DFT results

Task: estimate the r2SCAN+rVV10 result for the reaction Ru(tmm)(CO)3 → Ru(tmm)(CO)2* + CO (Ru(tmm)(CO)3 = tricarbonyl(trimethylenemethane)ruthenium) at a full inhibitor layer of 1,3-diisopropylimidazol-2-ylidene (bound by IiPr + H* → C9H17N2*; 0.7 per nm²) on amorphous SiO2 with 4.1 OH/nm² (1.45 nm² cell) (remark: not checked against measurements; one patch of a glass that a learned potential made; the slab has a lower form).
Answer: final-state energy with products adsorbed, relative to reactants at infinite separation 0.19 eV and overall reaction energy, separated reactants to separated products 0.50 eV

Q: What does transition-state theory on rev-vdW-DF2//r2SCAN+rVV10 give for the reaction [C12H28NSi]* + HfCp(NMe2)3 → NMe2* + [C12H28NSi]Hf(C5H5)(NMe2)2* (HfCp(NMe2)3 = (cyclopentadienyl)tris(dimethylamido)hafnium) at a full inhibitor layer of (dimethylamino)dimethyl(octyl)silane (bound by SiMe2(nOct)(NMe2) → SiC12H28N* + ½ H2; 1.3 per nm²) on bare Cu(111) slab (1.48 nm² cell, gas at 10 Pa) (remark: not checked against measurements; the product can fall back, so it assumes a further step that takes 1 s; with estimated vibrations)?
A: The log10(net TOF / s⁻¹) at 150 °C, without competing reactions is -25.5, the log10(net TOF / s⁻¹) at 250 °C, without competing reactions is -22.6 and the log10(net TOF / s⁻¹) at 350 °C, without competing reactions is -21.4.

Q: What does r2SCAN+rVV10 give for the reaction MoO2Br* + H2 → MoHO2* + HBr on TiN(111) covered by a full O layer sitting where the next N layer would be, one-third H-terminated, with the O-MoO2Br* formed by O-H* + MoO2Br2 → O-MoO2Br* + HBr (0.93 nm² cell) (remark: not checked against measurements; a lower path may exist; a structure isn't fully relaxed)?
A: The saddle-point energy relative to the isolated reactants is 1.65 eV.

Task: estimate the r2SCAN+rVV10 result for the reaction Ru(tmm)(CO)3 → C7H5O3Ru* + H* (by C-H scission; Ru(tmm)(CO)3 = tricarbonyl(trimethylenemethane)ruthenium) at a full inhibitor layer of 1,3-dimethylimidazol-2-ylidene (bound by IMe → C5H7N2* + ½ H2; 3.8 per nm²), less one molecule per cell, on bare Ru(0001) (1.57 nm² cell) (remark: not checked against measurements; the top may be a constrained point on the way into the layer).
Answer: saddle-point energy relative to the isolated reactants -0.23 eV and reaction barrier from the adsorbed state 0.64 eV

Task: estimate the r2SCAN+rVV10 result for the reaction MoCl5 → MoCl4* + Cl* at a full inhibitor layer of bis(dimethylamino)dimethylsilane (bound by SiMe2(NMe2)2 + H* → SiC4H12N* + C2H7N; 2.0 per nm²), less one molecule per cell, on amorphous MoO3 with 4.1 OH per nm² (a model of molybdenum's native oxide) (1.46 nm² cell) (remark: one patch of a glass that a learned potential made; the reference layer relaxed to a lower form).
Answer: shorter reacting Mo-O distance at the transition state 1.87 Å, longer of the two reacting Mo-O distances at the TS 1.92 Å, shorter reacting Cl-Mo distance at the transition state 2.53 Å and longer of the two reacting Cl-Mo distances at the TS 3.10 Å

Task: estimate the transition-state theory on rev-vdW-DF2//r2SCAN+rVV10 result for HfCl4 adsorbed on a full inhibitor layer of 1,2-ethanedithiol (bound by ethanedithiol + OH* → C2H5S2* + H2O; 3.3 per nm²) on amorphous HfO2 with 6.7 OH/nm² (1.19 nm² cell, gas at 10 Pa) (remark: not checked against measurements; one patch of a glass that a learned potential made; with estimated vibrations).
Answer: log₁₀ of the equilibrium fractional surface coverage of the undissociated molecule at 250 °C, reactions excluded -4.6

Task: estimate the r2SCAN+rVV10 result for HfCl4 adsorbed on a full inhibitor layer of aniline (bound by aniline → aniline*; 1.3 per nm²) on bare Ir(111) slab (1.59 nm² cell) (remark: not checked against measurements).
Answer: molecular adsorption energy (negative if bound) -2.98 eV

Task: estimate the rev-vdW-DF2//r2SCAN+rVV10 result for MoO2Br2 adsorbed on bare W(110) slab (1.13 nm² cell) (remark: this method missed its lab check on desorption; a lower, reacted state exists).
Answer: molecular adsorption energy (negative if bound) -5.02 eV

Q: What does r2SCAN+rVV10 give for the reaction RuCp2 → Ru(C5H5)* + C5H5* (RuCp2 = bis(cyclopentadienyl)ruthenium) on bare Co(0001) slab (0.84 nm² cell) (remark: this method missed its lab check on barriers; a higher saddle may lie on the way; crowded by its periodic images)?
A: The saddle-point energy relative to the isolated reactants is -0.60 eV.

Task: estimate the r2SCAN+rVV10 result for H2 adsorbed on hydroxylated monoclinic ZrO2(-111), with 4.5 bridging OH per nm², carrying the product of O-H* + Ru(EtCp)(dmpd) → O-Ru(EtCp)* + Hdmpd (1.33 nm² cell) (remark: includes a rearrangement of the surface).
Answer: shortest hydrogen–zirconium distance, from the molecule to the surface 2.60 Å and net Bader charge on the adsorbed molecule -0.02 e

Task: estimate the transition-state theory on r2SCAN+rVV10 result for the reaction Mo(PhEt)(PhEt·H)* + H2 → MoH(PhEt)* + PhEt·H2 on amorphous Ta2O5 with 4.7 OH per nm², carrying the product of O-H* + Mo(PhEt)2 → O-Mo(PhEt)(PhEt·H)* (1.27 nm² cell, gas at 10 Pa) (remark: not checked against measurements; a lower path may exist; a structure isn't fully relaxed; includes a rearrangement of the surface; one patch of a glass that a learned potential made; the precursor's own reaction is doubtful; the reference surface isn't in its lowest form; the saddle may be that of another motion; the slab has a lower form; the surface rearranged as it relaxed).
Answer: log10(net TOF / s⁻¹) at 150 °C, without competing reactions -5.5, log10(net TOF / s⁻¹) at 250 °C, without competing reactions -3.5, log10(net TOF / s⁻¹) at 350 °C, without competing reactions -2.0 and log10(net TOF / s⁻¹) at 450 °C, without competing reactions -1.0

Task: estimate the transition-state theory on rev-vdW-DF2//r2SCAN+rVV10 result for the reaction [C5H7O2]* + WCl5 → Cl* + [C5H7O2]WCl4* at a full inhibitor layer of acetylacetone (enol) (bound by Hacac + OH* → C5H7O2* + H2O; 3.6 per nm²), less one molecule per cell, on amorphous Al2O3 with 7.2 OH per nm² (1.11 nm² cell, gas at 10 Pa) (remark: not checked against measurements; a surface atom is drawn up, over an unknown barrier; from a constrained structure, not a true saddle; includes a rearrangement of the surface; one patch of a glass that a learned potential made; the product can fall back, so it assumes a further step that takes 1 s; the slab has a lower form; with estimated vibrations).
Answer: log10(net TOF / s⁻¹) at 250 °C, without competing reactions -2.5, log10(net TOF / s⁻¹) at 400 °C, without competing reactions -5.1 and log10(net TOF / s⁻¹) at 550 °C, without competing reactions -6.7

Q: What does transition-state theory on optB88-vdW//r2SCAN+rVV10 give for (2,4-dimethylpentadienyl)(ethylcyclopentadienyl)ruthenium adsorbed on amorphous WO3 with an OH density of 4.1 nm⁻², as a model of native W oxide (1.46 nm² cell) (remark: not checked against measurements; one patch of a glass that a learned potential made)?
A: The Arrhenius activation energy for molecular desorption (250 °C) is 1.07 eV, the 150 °C rate constant for desorption as the intact molecule, as log10(k/s⁻¹) is 5.6, the 250 °C rate constant for desorption as the intact molecule, as log10(k/s⁻¹) is 8.0, the 350 °C rate constant for desorption as the intact molecule, as log10(k/s⁻¹) is 9.7 and the 450 °C rate constant for desorption as the intact molecule, as log10(k/s⁻¹) is 10.9.

Task: estimate the transition-state theory on rev-vdW-DF2//r2SCAN+rVV10 (no better than guessing on published processes) result for the initial uptake of bis(ethylbenzene)molybdenum with no inhibitor on clean C54-type TiSi2(001) in comparison with amorphous SiO2 at a surface OH concentration of 4.1 per nm² (precursor at 10 Pa) (remark: this method missed its lab check on sticking probabilities; first steps on ideal surfaces, not a film's selectivity; one patch of a glass that a learned potential made; the limits are for a further step that takes 1 s or no time; the slab has a lower form; this approach missed its lab check on selectivity; uptake on SiO2 is rough; uptake on TiSi2(001) may be too high).
Answer: lower bound of log10 of the TiSi2(001)-to-SiO2 uptake-rate ratio at 150 °C 6.5, lower bound of log10 of the TiSi2(001)-to-SiO2 uptake-rate ratio at 250 °C 6.4, lower bound of log10 of the TiSi2(001)-to-SiO2 uptake-rate ratio at 350 °C 6.3, upper limit of lg(R_TiSi2(001)/R_SiO2) at T = 150 °C 8.9, upper limit of lg(R_TiSi2(001)/R_SiO2) at T = 250 °C 10.9 and upper limit of lg(R_TiSi2(001)/R_SiO2) at T = 350 °C 12.3

Q: What does rev-vdW-DF2//r2SCAN+rVV10 give for the reaction HfCp(NMe2)3 → C11H22HfN3* + H* (by C-H scission, on the surface's metal atoms; HfCp(NMe2)3 = (cyclopentadienyl)tris(dimethylamido)hafnium) on Mo(110), with half a layer of O in threefold hollows (2×1) (1.12 nm² cell) (remark: not checked against measurements; other bonds change too)?
A: The final-state energy with products adsorbed, relative to reactants at infinite separation is -2.26 eV.

Task: estimate the transition-state theory on optB88-vdW//r2SCAN+rVV10 result for the reaction [C4H12NSi]* + Ru(EtCp)2 → EtCp* + [C4H12NSi]Ru(EtCp)* (Ru(EtCp)2 = bis(ethylcyclopentadienyl)ruthenium) at a full inhibitor layer of bis(dimethylamino)dimethylsilane (bound by SiMe2(NMe2)2 + H* → SiC4H12N* + C2H7N; 1.9 per nm²), less one molecule per cell, on native-oxide model for ruthenium consisting of a disordered RuO2 layer on Ru(0001) with 3.8 OH per square nanometre (1.57 nm² cell, gas at 10 Pa) (remark: not checked against measurements; a structure isn't fully relaxed; from a constrained structure, not a true saddle; its electronic state is in doubt; one patch of a glass that a learned potential made; with estimated vibrations).
Answer: log10[k(250 °C)/s⁻¹] for the adsorbed precursor state reacting -34.0